At the r²SCAN level, CaPt(BO3)2 (R-3) (at 300 K) shows a κ-weighted median phonon group velocity for transport along the least conductive direction of 2.2 km/s and a median lifetime of phonons carrying heat along the worst-conducting direction of 23 ps. At the r²SCAN level, AgV2O6 (P-1) (at 300 K) shows a κ-weighted median phonon group velocity for transport along the most conductive direction of 2.3 km/s and a median lifetime of heat-carrying phonons along the direction of highest thermal conductivity of 3.0 ps. At the r²SCAN+rVV10 level, monoclinic AsSe2 (No. 5) (300 K) shows a κ-weighted median phonon group velocity for transport along the most conductive direction of 1.3 km/s and a median lifetime of heat-carrying phonons along the direction of highest thermal conductivity of 8.9 ps. At the r²SCAN level, tetragonal AgAl3As2Se2 (No. 115) (600 K) shows a κ-weighted median phonon group velocity for transport along the least conductive direction of 1.6 km/s and a median lifetime of phonons carrying heat along the worst-conducting direction of 7.7 ps. At the r²SCAN+U level, orthorhombic FMn2O3 (No. 38) (600 K) shows a κ-weighted median phonon group velocity for transport along the most conductive direction of 3.7 km/s and a median lifetime of heat-carrying phonons along the direction of highest thermal conductivity of 2.4 ps. At the r²SCAN+rVV10 level, monoclinic bismuth disulfide (No. 12) (300 K) shows a κ-weighted median phonon group velocity for transport along the most conductive direction of 1.5 km/s and a median lifetime of heat-carrying phonons along the direction of highest thermal conductivity of 9.8 ps. At the r²SCAN level, hexagonal F2OSeSm2 (No. 176) (300 K) shows a κ-weighted median phonon group velocity for transport along the least conductive direction of 1.5 km/s and a median lifetime of phonons carrying heat along the worst-conducting direction of 26 ps. At the r²SCAN level, rhombohedral B6Ga4O15 (No. 146) (300 K) shows a κ-weighted median phonon group velocity for transport along the least conductive direction of 2.7 km/s and a median lifetime of phonons carrying heat along the worst-conducting direction of 15 ps. At the r²SCAN level, KNaZnO2 (C2/c) (at 300 K) shows a κ-weighted median phonon group velocity for transport along the least conductive direction of 1.6 km/s and a median lifetime of phonons carrying heat along the worst-conducting direction of 1.7 ps. According to r²SCAN+rVV10, trigonal Ga2Mg2S4Se (No. 164) (300 K) has a κ-weighted median phonon group velocity for transport along the least conductive direction of 1.5 km/s and a median lifetime of phonons carrying heat along the worst-conducting direction of 53 ps. According to r²SCAN+rVV10, In(TeO3)Cl (P21/c) (at 300 K) has a κ-weighted median phonon group velocity for transport along the most conductive direction of 2.1 km/s and a median lifetime of heat-carrying phonons along the direction of highest thermal conductivity of 18 ps. According to r²SCAN+U+rVV10, rhombohedral molybdenum dioxide (No. 160) (300 K) has a κ-weighted median phonon group velocity for transport along the most conductive direction of 4.4 km/s and a median lifetime of heat-carrying phonons along the direction of highest thermal conductivity of 23 ps. At the r²SCAN+rVV10 level, W2SeS3 (P-6m2) (at 600 K) shows a κ-weighted median phonon group velocity for transport along the least conductive direction of 1.3 km/s and a median lifetime of phonons carrying heat along the worst-conducting direction of 56 ps. At the r²SCAN+U level, rhombohedral Co3MgNiO8 (No. 166) (300 K) shows a κ-weighted median phonon group velocity for transport along the most conductive direction of 3.5 km/s and a median lifetime of heat-carrying phonons along the direction of highest thermal conductivity of 12 ps. At the r²SCAN+rVV10 level, orthorhombic In2P4Sr3 (No. 58) (300 K) shows a κ-weighted median phonon group velocity for transport along the most conductive direction of 2.1 km/s and a median lifetime of heat-carrying phonons along the direction of highest thermal conductivity of 13 ps. At the r²SCAN level, monoclinic B2K2S7 (No. 15) (600 K) shows a κ-weighted median phonon group velocity for transport along the least conductive direction of 1.4 km/s and a median lifetime of phonons carrying heat along the worst-conducting direction of 4.2 ps.